Calculated properties

amorphous InGaZnO₄ with a surface OH density of 6.9 nm⁻², surface Ga atom (bonded to 3 O, and to N of the adsorbate; 1.0 Å below the adsorbate-free surface's top heavy atom) beside the adsorbed product of the step O-H* + Ta(NtBu)(NEt2)3 → O-Ta(NtBu)(NEt2)2* + HNEt2, adsorption density 0.86 nm⁻²
functional: HSE06 ΔSCF on r²SCAN+rVV10 geometries
remark: its lab check passed, but had no case like this; one small patch, and a learned potential made the glass; the surface is metastable, as it has a lower form; the product may have lower forms
Ga 2p3/2 BE shift from the substrate signal: 0.23 eV

MoC (P-6m2), Ga migration by the vacancy mechanism, on Mo's site, paired with a vacancy of Mo
functional: RPBE on r²SCAN geometries
remark: not checked against measurements; activation energies built on it missed their lab check
in-plane migration barrier, (001) plane: 2.90 eV
upper bound on the migration barrier for three-dimensional diffusion: 3.60 eV
maximum saddle-point energy of the dopant-moving jumps, with the lowest dopant–vacancy pair as zero: 1.08 eV

gaseous Hf(NMe2)3(OSiH3), name: tris(dimethylamido)(siloxo)hafnium
functional: ωB97M-V//ωB97X-D3(BJ)
remark: not checked against measurements; the ion is at best metastable
EA_ad: -0.58 eV
vertical photodetachment energy of the anion: 0.78 eV

SiO₂ layer on the 4H-SiC(112̄0) surface, O atom (bonded to 2 Si at 1.56 to 1.65 Å with an angle of 172°; 4.4 Å from the defect's centre; 4.6 Å into the amorphous SiO2 from the interface) at an O vacancy (charge -2; 2.0 Å into the amorphous SiO2 from the interface) in a stack
functional: HSE06 hybrid DFT
remark: one small model of the interface; its carriers may lie in a trap of the stack's own; the defect has rebonded away from its first site
IAO partial charge on O in the ground state: -0.93 e

WO₃ with an amorphous structure, reaction W-O + HBr → W-Br + H-O of one molecule with one W-O bond, typical W–O site, d = 1.69 Å, attacked W coordinated by 5 O, leaving O coordinated by 1 W
functional: PBE0-D3(BJ) on r²SCAN+rVV10 geometries
remark: the same calculation in r2SCAN+rVV10 missed its lab check on reaction energies; a learned potential made the glass; its cells are open ones, with large voids; the search is unsure in glasses with a metal; the attacked bond doesn't fully break
reaction energy ΔE referenced to the isolated molecule and the bare glass, negative if favorable: -0.04 eV

adsorbed CH₃CH₂I on Me-amd-precovered (2.5 nm⁻²) Ir(111), 1.61 nm² cell, Me-amd: N,N'-dimethylacetamidinate
functional: RPBE//rev-vdW-DF2
remark: the same calculation in rev-vdW-DF2 missed its lab check on clean surfaces
adsorbate binding energy (negative = attractive): 0.46 eV

polar orthorhombic (Pca21) Hf0.5Zr0.5O2 with Ho on 12.5% of the cation sites and compensating vacancies on 3.12% of the O sites, stress-free, one quasi-random Hf14Zr14Ho4O62 cell, single domain, axis 1 the long one and 3 along the polarization as counted from fluorite
functional: r2SCAN meta-GGA
remark: not checked against measurements; functionals disagree widely
d33: -0.6 pm/V
d33,f (clamped film, along c): -1.29 pm/V

amorphous mixed oxide of indium, gallium and zinc in the atomic proportions 1:1:4, O atom (of those within 4 Å) whose 1s level changes most at interstitial H (charge -1)
functional: r2SCAN meta-GGA
remark: such values missed their lab check; a learned potential made the glass; some sites include a lasting rearrangement of the glass; most sites probably have a lower form
average absolute ¹⁷O quadrupole coupling constant C_Q for 24 sites: 3.38 MHz
¹⁷O C_Q magnitude (min of 24 sites): 0.94 MHz
¹⁷O NMR quadrupolar coupling magnitude abs(C_Q), highest of 24 sites: 4.90 MHz
¹⁷O NQCC (C_Q) magnitude scatter (1σ, N = 24 sites): 1.09 MHz
site-averaged magnitude of C_Q for ¹⁷O coordinated to 1 Ga and 3 Zn (3 sites): 2.57 MHz
mean ¹⁷O abs(C_Q), 3 sites bonded to 1 In, 1 Ga and 1 Zn: 4.51 MHz